Sc4Sb4SeS3 (I4mm) was studied in r²SCAN-L, where its calculated band gap equals 0.00 eV.
A (010) slab of KLiCu2Cl4 (No. 23) (thickness t = 11.0 Å) was studied in DFT (PBEsol), where its calculated band gap equals 2.58 eV.
Ag2HgSiOTeSe2 (No. 8) was studied in M06-SX, where its calculated band gap equals 1.11 eV.
Within DFT (r2SCAN), InAlSbAs (P3m1) is found to have a calculated band gap of 0.35 eV.
Within hybrid DFT (HSE06), a (100) slab of strontium selenite (No. 62) (thickness t = 6.2 Å) is found to have a calculated band gap of 5.67 eV.
Within GW (G₀W₀@r²SCAN), KHO (No. 14) is found to have a calculated band gap of 6.57 eV.
A (10-10) slab of MoPd2Au2 (No. 164) (thickness t = 7.2 Å) was studied in hybrid DFT (HSE06), where its calculated band gap equals 0.00 eV.
A (10-11) film of CoPt4 (~7 Å slab cut parallel to the {733} planes of the cubic parent structure) was studied in DFT (PBEsol), where its calculated band gap equals 0.00 eV.
A (11-20) slab of AgCuAl3 (No. 164) (thickness t = 8.4 Å) was studied in hybrid DFT (HSE06), where its calculated band gap equals 0.00 eV.
A (100) slab of double perovskite Cs2AgAuCl6 (No. 139) (thickness t = 3.6 Å) was studied in hybrid DFT (HSE06), where its calculated band gap equals 2.54 eV.
Within DFT (PBEsol), HfTiV3Mo2 (No. 12) is found to have a calculated band gap of 0.00 eV.
The (110) surface of V3W (Fm-3m) (10.6 Å film) was studied in r²SCAN-L, where its calculated band gap equals 0.00 eV.
A (100) slab of barium thioaluminate (No. 125) (thickness t = 3.8 Å) was studied in DFT (r2SCAN), where its calculated band gap equals 3.50 eV. In the lab, bulk BaAl2S4 (cubic, Pa-3) shows a band gap of 4.1 eV.
Within HSEsol, a (110) slab of CsKPdH2 (No. 107) (thickness t = 12.0 Å) is found to have a calculated band gap of 1.89 eV.
Within HISS+SOC, a (110) slab of Ba2Se3 (No. 109) (thickness t = 8.6 Å) is found to have a calculated band gap of 2.81 eV.
Within vdW-DF-C09, the (010) surface of MgTl2Cl4 (C2/m) (9.5 Å film) is found to have a calculated band gap of 3.48 eV.